At the PET-MAD-S 1.6 (machine-learned potential) level, Cs3RhF6 [Fm-3m, cubic] shows a lowest optical phonon frequency at Γ (imaginary shown as negative) of -52.85 cm^-1. According to PBEsol, MoP [P63/mmc] (-2% biaxial strain in the (0001) plane) has a lowest optical phonon frequency at Γ (imaginary shown as negative) of 176.7 cm^-1. At the r²SCAN level, hexalithium uranate [R-3m, rhombohedral] (+3% biaxial strain in the (0001) plane) shows a lowest optical phonon frequency at Γ (imaginary shown as negative) of 81.22 cm^-1, an ε_∞ (isotropic average) of 3.024, a n_avg (long-wavelength limit, mean over directions) of 1.739 and an extraordinary minus ordinary refractive index of -0.082. At the PBEsol level, InCuAl2O4 [P-6m2] shows a lowest optical phonon frequency at Γ (imaginary shown as negative) of 58.21 cm^-1. According to MACE-MPA-0 (machine-learned potential), YSb2O4Cl [P4/mmm, tetragonal] has a lowest optical phonon frequency at Γ (imaginary shown as negative) of 68.72 cm^-1. At the SevenNet-0 (machine-learned potential) level, KBi2NbS6 [C2/m, monoclinic] shows a lowest optical phonon frequency at Γ (imaginary shown as negative) of 21.05 cm^-1. At the MACE-MPA-0 (machine-learned potential) level, La2Al4Si4ON [P4/mmm, tetragonal] (remark: doubtful: it relaxed to a cell whose proportions differ from the given one's by over 8%) shows a lowest optical phonon frequency at Γ (imaginary shown as negative) of -56.39 cm^-1. According to PET-OMat-S (machine-learned potential), Ag3Cu3Sn2 [Pmmm, orthorhombic] has a lowest optical phonon frequency at Γ (imaginary shown as negative) of 55.33 cm^-1. According to EAM (force field), Co2Ag2Ni [I4mm] has a lowest optical phonon frequency at Γ (imaginary shown as negative) of 85.98 cm^-1. At the PET-MAD-S 1.6 (machine-learned potential) level, SrAgIn [P-62m, hexagonal] shows a lowest optical phonon frequency at Γ (imaginary shown as negative) of 58.67 cm^-1. According to PET-OMat-S (machine-learned potential), MgZn4S3Te2 [R3m, rhombohedral] has a lowest optical phonon frequency at Γ (imaginary shown as negative) of 25.97 cm^-1. According to PET-OMat-S (machine-learned potential), LaFe2Ga [P63/mmc, hexagonal] has a lowest optical phonon frequency at Γ (imaginary shown as negative) of 41.81 cm^-1. According to PET-OMat-S (machine-learned potential), V2Ni5Pd5 [Pmmm] has a lowest optical phonon frequency at Γ (imaginary shown as negative) of 76.75 cm^-1. According to PET-OMAD-S+D3(BJ) (machine-learned potential), C7H13Cl2N [P212121, orthorhombic] has a lowest optical phonon frequency at Γ (imaginary shown as negative) of 33.73 cm^-1. At the r²SCAN level, a sheet of NbS2 shows a lowest optical phonon frequency at Γ (imaginary shown as negative) of 202.7 cm^-1. At the PET-OMat-S (machine-learned potential) level, Nb2As2P [Cm] shows a lowest optical phonon frequency at Γ (imaginary shown as negative) of 102.4 cm^-1. According to PBEsol, KRhSe2 [R-3m, rhombohedral] has a lowest optical phonon frequency at Γ (imaginary shown as negative) of 102.6 cm^-1. According to PBEsol, Sc2NbMo3 [R-3m, rhombohedral] has a lowest optical phonon frequency at Γ (imaginary shown as negative) of 143.4 cm^-1. At the r²SCAN level, Zr2MnIr2NiAl2 [P-4m2] shows a lowest optical phonon frequency at Γ (imaginary shown as negative) of 100.4 cm^-1. At the SevenNet-l3i5 (machine-learned potential) level, Pb2AlTaO6 [P4/mmm, tetragonal] shows a lowest optical phonon frequency at Γ (imaginary shown as negative) of 20.30 cm^-1. According to SevenNet-0 (machine-learned potential), Ga7P5Sb2 [R3m, rhombohedral] has a lowest optical phonon frequency at Γ (imaginary shown as negative) of 25.52 cm^-1. At the MACE-MPA-0 (machine-learned potential) level, InAl2Sb3 [Imm2, orthorhombic] (+1.5% shear strain between [010] and [100]) shows a lowest optical phonon frequency at Γ (imaginary shown as negative) of 51.98 cm^-1. According to PET-OMat-S (machine-learned potential), Ti2Si3 [P-4c2, tetragonal] has a lowest optical phonon frequency at Γ (imaginary shown as negative) of 60.37 cm^-1. According to r2SCAN+D3(BJ), C18H8N4O2 [C2/m, monoclinic] has a lowest optical phonon frequency at Γ (imaginary shown as negative) of 54.67 cm^-1. According to PBEsol, Fr3KBr4 [Cmmm, orthorhombic] has a lowest optical phonon frequency at Γ (imaginary shown as negative) of 20.03 cm^-1. At the PET-MAD-S 1.6 (machine-learned potential) level, Al3BNP3 [Cm] shows a lowest optical phonon frequency at Γ (imaginary shown as negative) of 128.2 cm^-1. At the CHGNet 0.3.0 (machine-learned potential) level, GeSi5 [P-3m1, trigonal] shows a lowest optical phonon frequency at Γ (imaginary shown as negative) of 41.47 cm^-1. At the SevenNet-0 (machine-learned potential) level, VW8 [I4/mmm, tetragonal] shows a lowest optical phonon frequency at Γ (imaginary shown as negative) of 64.10 cm^-1. At the HSE06 level, BaCuSO [Pmmm, orthorhombic] shows a lowest optical phonon frequency at Γ (imaginary shown as negative) of -176.2 cm^-1. According to r2SCAN+rVV10, C10H22MnN4O16P4 [P-1, triclinic] (at 5 GPa) has a lowest optical phonon frequency at Γ (imaginary shown as negative) of 65.17 cm^-1. At the HSE06 level, VCu3 [Pmmn, orthorhombic] shows a lowest optical phonon frequency at Γ (imaginary shown as negative) of 87.88 cm^-1. According to MACE-MPA-0+D3(BJ) (machine-learned potential), Ga2Al3B3As8 [P-6m2, hexagonal] has a lowest optical phonon frequency at Γ (imaginary shown as negative) of -232.9 cm^-1.